Calculated properties

- GaAs (F-43m) with Ge on 3.12% of the As sites (6.9×10²⁰ cm⁻³), periodic array of neutral dopants, at the undoped r2SCAN lattice, no spin-orbit coupling: TASK on r²SCAN geometries (remark: not checked against measurements) number of free holes per dopant atom 1
- aqueous-phase B–O hydrolysis of the borosilicate glass model BF2–OSi(OH)3 with H3O⁺ as the acid, associative alternative to the lowest reaction path identified, at 1 M etchant with 3 more explicit waters: LC-ωPBE-D3(BJ)/SMD//B3LYP-D4 (remark: this method missed its lab check; probably too high, as the hydronium must stay beside the bond) activation free energy at 25 °C (largest rise from the reactants or any earlier minimum) 57.1 kJ/mol
- cubic diamond (carbon), Fe interstitial, in the lowest-energy configuration along its migration path: HSE (remark: a rival form or path lies close; the same calculation in r2SCAN missed its lab check) relaxation volume in charge state 0 15.0 Å³
- gas-phase reaction Hf(NMe2)4 → HfH(NMe2)3 + MeN=CH2: ωB97M(2)//PBE0-D3(BJ) (remark: not checked against measurements; the saddle lies below the separated products) single-step enthalpy barrier at 298 K 173.3 kJ/mol
- the reaction CFCO* → CCO* + F* on Cu(111): r²SCAN+rVV10//rev-vdW-DF2 (remark: not checked against measurements) Δ_rE for separately adsorbed species -1.73 eV
- interstitial O2 in amorphous InGaZnO_x (In:Ga:Zn = 3:1:1): r²SCAN (remark: a learned potential made the glass; not checked against measurements, and a related check on crystals missed) site-to-site standard deviation of the 0/-2 thermodynamic transition level (sites beside voids) 0.12 eV, site-to-site standard deviation of the 0/-1 thermodynamic transition level (sites beside voids) 0.21 eV, site-to-site standard deviation of the -1/-2 thermodynamic transition level (sites beside voids) 0.12 eV
- SiMe3(NMe2) adsorbed on α-cristobalite SiO2(101) with 2.4 OSiMe3 and 2.4 OH per nm², coverage 0.61 per nm², intact: r²SCAN+rVV10 (remark: not checked against measurements; one of several forms of this termination) E_ad (negative values indicate attraction to the surface) -0.59 eV
- aqueous reaction with reactants H2O2 and SiH(GeH3)2(SiH3) and products H2O and SiH(GeH3)2(OSiH3), un-ionized molecules at 1 M in pure water, without explicit solvation: PBE0-D3(BJ)/SMD//B3LYP-D4 (remark: checked against only a few measurements) Δ_rG(25 °C) -454.3 kJ/mol
- reaction InCl2(OH)(g) + e⁻ → InCl2⁺(g) + OH⁻(g) + e⁻: B2GP-PLYP-D3(BJ)//ωB97X-D3(BJ) (remark: not checked against measurements) thermochemical onset at 0 K 9.83 eV
- gas-phase reaction Ru(cymene)(chd) → Ru(cymene) + chd, chd: 1,3-cyclohexadiene, cymene: p-cymene: optB88-vdW//PBE0-D3(BJ) (remark: not checked against measurements) Δ_rH(298 K) 366.1 kJ/mol
- CH3C(CH)C(CH2)CH3* dissociation to CH3C(C)C(CH2)CH3* + H* over the Ru/Si-terminated CsCl-type RuSi(110) slab: RPBE//rev-vdW-DF2 barrier height from the adsorbed reactant to the transition state 0.68 eV
- zircon (ZrSiO4), vacancy–vacancy complex (V(O)–V(O)), ground-state configuration in each charge state: r²SCAN (remark: not checked against measurements) relaxation volume in charge state 0 -3.9 Å³, biaxial strain coefficient of the formation energy, (001) plane, tensile strain positive, charge state q = 0 14 meV/%, strain derivative of the defect formation energy for uniaxial stress along [100] (tensile strain positive), charge state 0, minimum over defect orientations 6 meV/%, dE_f/dε for uniaxial stress ∥ [100] (ε > 0 in tension, q = 0, max. over orientations) 8 meV/%